At the DFT-PBEsol level, the (110) surface of tetragonal FeCo2Pt in P4mm, #99 (7.4 Å film) shows a mean density of states in a window of roughly ±0.2 eV centred on E_F of 1.076 states/eV per atom, a spin polarization near E_F of -55.82 % and a maximum local spin moment of 2.963 μB.
At the BEEF-vdW level, the (100) surface of orthorhombic TiTaMo3 in Fmm2, #42 (9.5 Å film) shows a mean density of states in a window of roughly ±0.2 eV centred on E_F of 1.176 states/eV per atom.
At the HLE17 level, the (010) surface of monoclinic PdTeSe in P21/m, #11 (7.8 Å film) shows a mean density of states in a window of roughly ±0.2 eV centred on E_F of 0.585 states/eV per atom.
According to hybrid DFT (HSE06), tetragonal CoPtCu2 in P4mm, #99 has a mean density of states in a window of roughly ±0.2 eV centred on E_F of 0.326 states/eV per atom, a spin polarization near E_F of -29.84 % and a maximum local spin moment of 2.280 μB.
At the r2SCAN+SOC level, the (001) surface of monoclinic La3Pt2Si4 in C2/m, #12 (8.3 Å film) shows a mean density of states in a window of roughly ±0.2 eV centred on E_F of 0.793 states/eV per atom.
According to DFT (r2SCAN), the (11-20) surface of Ag4CuIn in P3m1 (4.4 Å film) (remark: doubtful) has a mean density of states in a window of roughly ±0.2 eV centred on E_F of 0.303 states/eV per atom.
According to DFT (LDA), a (10-10)-cut slab of Ti6SnSb2 (about 12 Å thick (on the ordered crystal's own axes)) has a mean density of states in a window of roughly ±0.2 eV centred on E_F of 1.254 states/eV per atom.
According to DFT-PBEsol, the (101) surface of Hf5MnSb2 in I4/mcm (9.8 Å film) has a mean density of states in a window of roughly ±0.2 eV centred on E_F of 0.948 states/eV per atom, a spin polarization near E_F of 7.72 % and a maximum local spin moment of 1.219 μB.
According to DFT (r2SCAN), a (010) film of Hf2S3 (about 11 Å thick, with O for the outermost S) has a mean density of states in a window of roughly ±0.2 eV centred on E_F of 0.392 states/eV per atom.
At the DFT-PBEsol level, the (10-11) surface of rhombohedral MgNi6Ga8 in R-3, #148 (11.2 Å film) shows a mean density of states in a window of roughly ±0.2 eV centred on E_F of 0.379 states/eV per atom.
According to DFT (LDA), orthorhombic ordered Zr0.5Ti1.5N in Amm2, #38 has a mean density of states in a window of roughly ±0.2 eV centred on E_F of 0.516 states/eV per atom.
At the hybrid DFT (HSE06) level, the (010) surface of monoclinic FeCo6Ga3 in P21/m, #11 (6.0 Å film) shows a mean density of states in a window of roughly ±0.2 eV centred on E_F of 0.174 states/eV per atom, a spin polarization near E_F of 52.08 % and a maximum local spin moment of 3.367 μB.